Simulation summary

Calculations on the nitrogen interstitial in Si (net spin 1 μB at charge 0 and 0 μB at charge -1, in a metastable form at charge 0) with HISS (remark: such barriers missed their lab check, and real ones can be far lower) yield a Marcus barrier for conduction-band electron capture by the 0 charge state of 0.75 eV and a Marcus barrier for hole capture in charge state -1 of 0.22 eV. With HISS, we obtain for the iridium interstitial in β-N4Si3 (space group No. 176) (net spin 0 μB at charge -1 and 1 μB at charge -2) (remark: one charge is never the lowest (negative U); from an extrapolated curve; such barriers missed their lab check, and real ones can be far lower) a Marcus barrier for conduction-band electron capture by the -1 charge state of 0.09 eV and a Marcus barrier for hole capture in charge state -2 of 2.46 eV. With HSE06, we obtain for sulfur replacing oxygen in monoclinic HfO2 (on the O site with 3 Hf neighbours at a mean 2.08 Å, net spin 1 μB at charge +3 and 0 μB at charge +2) (remark: it has rearranged away from the named sites; one charge is never the lowest (negative U); such barriers missed their lab check, and real ones can be far lower) a Marcus barrier for conduction-band electron capture by the +3 charge state of 2.32 eV. Calculations on the nickel interstitial in 4H-CSi (net spin 2 μB at charge +2 and 1 μB at charge +1, in a metastable form at charge +1) with r2SCAN (remark: other motions may carry the capture; such barriers missed their lab check, and real ones can be far lower) yield a Marcus barrier for conduction-band electron capture by the +2 charge state of 1.60 eV.